First-principles data

When Ga2Al2As3Sb (space group P3m1, trigonal) is calculated with PET-OMat-S (machine-learned potential), the shear modulus (Hill average) is 33.81 GPa, the Young's modulus (Hill average) is 84.44 GPa, the elastic constant C11 is 103.1 GPa, the elastic constant C12 is 35.39 GPa, the elastic constant C13 is 26.55 GPa and the elastic constant C33 is 121.4 GPa.
When NbFe2Au8 (space group C2/m, monoclinic) is calculated with PET-OMat-S (machine-learned potential), the shear modulus (Hill average) is 31.67 GPa, the Young's modulus (Hill average) is 88.31 GPa, the Poisson's ratio (Hill average) is 0.394, the longitudinal speed of sound in a polycrystal is 3.384 km/s, the transverse speed of sound in a polycrystal is 1.414 km/s and the elastic Debye temperature is 185.3 K.
When MoNi3 (space group Pm-3n) is calculated with DFT-PBEsol, the shear modulus (Hill average) is 42.21 GPa, the Young's modulus (Hill average) is 120.0 GPa, the energy relative to the Pmmn structure is 67.72 meV/atom and the Poisson's ratio (Hill average) is 0.421.
When Pd2Bi (space group Cmc21, orthorhombic) (cell parameters taken from Pd2Sb) is calculated with MACE-MPA-0 (machine-learned potential), the shear modulus (Hill average) is 24.45 GPa, the Young's modulus (Hill average) is 69.83 GPa, the Poisson's ratio (Hill average) is 0.428, the longitudinal speed of sound in a polycrystal is 3.885 km/s, the transverse speed of sound in a polycrystal is 1.376 km/s and the elastic Debye temperature is 177.4 K.
We ran PET-OMat-S (machine-learned potential) on CaMgGe (space group P-62m, hexagonal) and found that its shear modulus (Hill average) is 38.35 GPa, its Young's modulus (Hill average) is 90.04 GPa, its elastic constant C11 is 95.61 GPa, its elastic constant C12 is 19.41 GPa, its elastic constant C13 is 23.71 GPa and its elastic constant C33 is 89.33 GPa.
We ran PET-OMat-S+D3(BJ) (machine-learned potential) on GaAlSe3 (space group Cmc21, orthorhombic) and found that its shear modulus (Hill average) is 21.21 GPa, its Young's modulus (Hill average) is 53.54 GPa and its Poisson's ratio (Hill average) is 0.262.
When Mg5HgO6 (space group C2/m, monoclinic) is calculated with MACE-MPA-0 (machine-learned potential), the shear modulus (Hill average) is 74.10 GPa, the Young's modulus (Hill average) is 188.9 GPa, the Poisson's ratio (Hill average) is 0.275, the longitudinal speed of sound in a polycrystal is 6.587 km/s, the transverse speed of sound in a polycrystal is 3.672 km/s and the elastic Debye temperature is 555.4 K.
When unstrained CaB6 (Pm-3m) is measured, the Young's modulus is 451.11 GPa (293 K). We ran PET-MAD-S 1.6 (machine-learned potential) on calcium hexaboride (CaB6) (space group Pm-3m, cubic) (cell parameters taken from BaB6) and found that its shear modulus (Hill average) is 76.00 GPa, its Young's modulus (Hill average) is 187.6 GPa, its elastic constant C11 is 315.1 GPa, its elastic constant C12 is 18.97 GPa, its elastic constant C44 is 46.96 GPa and its Poisson's ratio (Hill average) is 0.234.
We ran Stillinger-Weber (force field) on Cd3Hg2Zn3S8 (space group P3m1, trigonal) and found that its shear modulus (Hill average) is 34.58 GPa, its Young's modulus (Hill average) is 90.39 GPa, its elastic constant C11 is 129.8 GPa, its elastic constant C12 is 54.12 GPa, its elastic constant C13 is 50.94 GPa and its elastic constant C33 is 130.6 GPa.
When AlMoCo10 (space group R-3, rhombohedral) is calculated with SevenNet-l3i5 (machine-learned potential), the shear modulus (Hill average) is 67.19 GPa, the Young's modulus (Hill average) is 181.6 GPa, the elastic constant C11 is 310.3 GPa, the elastic constant C12 is 187.5 GPa, the elastic constant C13 is 127.7 GPa and the elastic constant C33 is 330.8 GPa.
We ran MACE-MPA-0 (machine-learned potential) on Ga4SnSb2Se (space group I-42m, tetragonal) and found that its shear modulus (Hill average) is 20.08 GPa, its Young's modulus (Hill average) is 52.49 GPa, its elastic constant C11 is 63.11 GPa, its elastic constant C12 is 37.72 GPa, its elastic constant C13 is 35.91 GPa and its elastic constant C33 is 62.34 GPa.
We ran SevenNet-l3i5 (machine-learned potential) on VNiSi (space group P-62m, hexagonal) (remark: not the ground state) and found that its shear modulus (Hill average) is 69.50 GPa, its Young's modulus (Hill average) is 187.8 GPa, its energy relative to the Pnma structure is 30.86 meV/atom, its Poisson's ratio (Hill average) is 0.351, its longitudinal speed of sound in a polycrystal is 6.959 km/s and its transverse speed of sound in a polycrystal is 3.336 km/s.
When VFe5Al4 (space group P4/mmm, tetragonal) is calculated with SevenNet-l3i5 (machine-learned potential), the shear modulus (Hill average) is 89.12 GPa, the Young's modulus (Hill average) is 231.8 GPa, the elastic constant C11 is 268.7 GPa, the elastic constant C12 is 154.4 GPa, the elastic constant C13 is 153.3 GPa and the elastic constant C33 is 284.4 GPa.
When Mn2InN (space group P63/mmc, hexagonal) is calculated with SevenNet-0 (machine-learned potential) (remark: not the ground state), the shear modulus (Hill average) is 25.29 GPa, the Young's modulus (Hill average) is 68.69 GPa, the elastic constant C11 is 171.4 GPa, the elastic constant C12 is 102.9 GPa, the elastic constant C13 is 42.15 GPa and the elastic constant C33 is 86.35 GPa.
We ran DFT-PBEsol on Ca4SbAsBr2 (space group I-4m2) and found that its shear modulus (Hill average) is 20.56 GPa, its Young's modulus (Hill average) is 50.90 GPa, its elastic constant C11 is 89.38 GPa, its elastic constant C12 is 20.65 GPa and its elastic constant C13 is 15.22 GPa.
We ran MACE-MPA-0 (machine-learned potential) on CaSnZn2O4 (space group P2/m, monoclinic) and found that its shear modulus (Hill average) is 23.77 GPa, its Young's modulus (Hill average) is 66.68 GPa, its Poisson's ratio (Hill average) is 0.403, its longitudinal speed of sound in a polycrystal is 5.026 km/s, its transverse speed of sound in a polycrystal is 2.027 km/s and its elastic Debye temperature is 293.1 K.
When Mn2FeGa (space group F-43m) is calculated with PET-OMat-S (machine-learned potential), the shear modulus (Hill average) is 76.18 GPa, the Young's modulus (Hill average) is 199.8 GPa, the elastic constant C11 is 225.2 GPa, the elastic constant C12 is 151.7 GPa, the elastic constant C44 is 123.6 GPa and the Poisson's ratio (Hill average) is 0.311.
We ran PET-OMAD-S (machine-learned potential) on aluminum telluride (Al2Te3) (space group I41md, tetragonal) and found that its shear modulus (Hill average) is 8.46 GPa, its Young's modulus (Hill average) is 21.77 GPa, its elastic constant C11 is 45.63 GPa, its elastic constant C12 is 8.45 GPa, its elastic constant C13 is 6.08 GPa and its elastic constant C33 is 26.14 GPa.
When Rb2CaBr2I2 (space group I4/mmm, tetragonal) (cell parameters taken from Rb2CaCl2I2) is calculated with DFT-PBEsol, the shear modulus (Hill average) is 7.69 GPa, the Young's modulus (Hill average) is 20.82 GPa, the elastic constant C11 is 63.01 GPa, the elastic constant C12 is 13.16 GPa and the elastic constant C13 is 8.88 GPa.
We ran DFT (LDA) on NaCrTe2 (space group P-3m1, trigonal) and found that its shear modulus (Hill average) is 25.10 GPa, its Young's modulus (Hill average) is 63.40 GPa, its elastic constant C11 is 88.11 GPa, its elastic constant C12 is 29.44 GPa, its elastic constant C13 is 27.86 GPa and its elastic constant C33 is 61.29 GPa.
When Cu4Al3Sn3 (space group P3m1, trigonal) is calculated with MACE-MPA-0 (machine-learned potential), the shear modulus (Hill average) is 26.57 GPa, the Young's modulus (Hill average) is 71.22 GPa, the elastic constant C11 is 103.3 GPa, the elastic constant C12 is 63.29 GPa, the elastic constant C13 is 53.99 GPa and the elastic constant C33 is 119.3 GPa.
We ran MACE-MPA-0 (machine-learned potential) on Rh5Co (space group P4/mmm, tetragonal) and found that its shear modulus (Hill average) is 137.8 GPa, its Young's modulus (Hill average) is 352.5 GPa, its elastic constant C11 is 480.5 GPa, its elastic constant C12 is 122.7 GPa, its elastic constant C13 is 199.7 GPa and its elastic constant C33 is 387.9 GPa.
When K2NaP (space group P63/mmc, hexagonal) is calculated with BLYP+D3(BJ), the shear modulus (Hill average) is 14.92 GPa, the Young's modulus (Hill average) is 36.57 GPa, the elastic constant C11 is 45.53 GPa, the elastic constant C12 is 13.01 GPa and the elastic constant C13 is 9.64 GPa.
We ran DFT-PBEsol on SrIn (space group P63/mmc, hexagonal) and found that its shear modulus (Hill average) is 12.43 GPa, its Young's modulus (Hill average) is 31.06 GPa, its energy relative to the R-3m structure is 58.15 meV/atom, its Poisson's ratio (Hill average) is 0.249, its longitudinal speed of sound in a polycrystal is 2.951 km/s and its transverse speed of sound in a polycrystal is 1.706 km/s.